First-principles data

| Crystal | Space group | Case | Theory | d(Bi–Si) for the 4 closest Si atoms [Å] | Bi–Si stretching force constant for the 4 nearest Si neighbors [eV/Å²] |
|---|---|---|---|---|---|
| 3C-SiC | F-43m, cubic | Bi atom occupying a C lattice site, charge +1 | DFT-r2SCAN | 2.35 | 17.4 |